Calculated properties

Crystal, Symmetry, Functional, Result
rhombohedral rubidium calcium manganese bromide (Rb2CaMnBr6), "R-3, #148", HSE, calculated band gap 5.22 eV
monoclinic potassium strontium plutonium bromide (K2SrPuBr6), "P2_1/c, #14", r2SCAN+U, net magnetic moment 0.60 μB per atom
monoclinic BaAuSe2O6, "C2/c, #15", r²SCAN, electron density of states mass 8.2 m_e; effective density of conduction states at 300 K 5.9e+20 per cm³; distance to the next conduction band of its spin 0.00 eV; hole mass 12 m_e; hole density of states mass 11 m_e; effective density of valence states at 300 K 9.8e+20 per cm³
monoclinic francium lithium bromide (Fr2Li3Br5), "C2/m, #12", r2SCAN+rVV10, electron density of states mass 0.35 m_e; effective density of conduction states at 300 K 5.1e+18 per cm³; distance to the next conduction band 1.16 eV; hole mass 2.0 m_e; hole density of states mass 2.6 m_e; effective density of valence states at 300 K 1e+20 per cm³
YNiZn4, Pmma, r²SCAN, permittivity at 633 nm (ε1) -3.0; permittivity at 633 nm (ε2) 16
trigonal intermetallic MgNb3Co8, "P3m1, #156", r²SCAN, net magnetic moment 1.13 μB per atom
tetragonal intermetallic YAuGa3, "I-4m2, #119", r²SCAN, unscreened plasma energy of free electrons 4.47 eV; least unscreened plasma energy over polarisations 3.29 eV; lowest plasmon 14.21 eV; interband onset 0.33 eV; sunlight absorbed by an opaque piece 40 %; daylight through a 10 nm film 16 %
orthorhombic intermetallic Ta6MoFe5, "Cmmm, #65", r²SCAN, "electrons per atom (filled shells, Ta 5d) 4.0; band centre from the Fermi level (filled shells, Ta 5d) -2.73 eV; electrons per atom (filled shells, Mo 4d) 5.5; band centre from the Fermi level (filled shells, Mo 4d) -2.52 eV; electrons per atom (filled shells, Fe 3d) 6.8; band centre from the Fermi level (filled shells, Fe 3d) -2.17 eV"
monoclinic potassium tin iodide (K2Sn3I8), "C2/m, #12", r2SCAN+rVV10, field gradient Vzz (K) -0.88 ×10²¹ V/m²; field gradient's asymmetry (K) 0.23; quadrupole coupling size (K) 1.29 MHz; highest NQR line (K) 0.650 MHz
rhombohedral barium tantalum tungsten oxide (Ba4Ta2WO12), "R3m, #160", r²SCAN, shear modulus 64.4 GPa; Young's modulus 164 GPa; Poisson ratio 0.27; density 7.87 g/cm³; hydrostatic bulk modulus 119 GPa; universal anisotropy index 0.50
orthorhombic intermetallic Ti6MnCo5, "Immm, #71", r²SCAN, elastic constant (C11) 279 GPa; elastic constant (C12) 97.2 GPa; elastic constant (C13) 108 GPa; elastic constant (C22) 284 GPa; elastic constant (C23) 97.7 GPa; elastic constant (C33) 278 GPa
rhombohedral cerium silver fluoride (CeAg3F8), "R-3m, #166", r²SCAN, site moments (Ag) 0.24 μB
monoclinic ordered BeGeAs0.5P1.5, "C2, #5", r²SCAN, elastic constant (C44) 81.6 GPa; elastic constant (C55) 62.3 GPa; elastic constant (C66) 81.3 GPa; elastic constant (C15) -13.9 GPa; elastic constant (C25) 0.3 GPa; elastic constant (C35) 14.6 GPa
BaSrNi4Si2, P-6m2, r²SCAN, formation energy -0.46 eV per atom
Tm2Au2In, P4/mbm, r²SCAN, field gradient Vzz (In) 7.05 ×10²¹ V/m²; field gradient's asymmetry (In) 0.00; quadrupole coupling size (In) 132 MHz; highest NQR line (In) 21.9 MHz
monoclinic silver platinum telluride (AgPtTe4), "C2/m, #12", r2SCAN+rVV10, nearest neighbours (Pt–Te) 2.70 Å; nearest neighbours (Ag–Te) 2.81 Å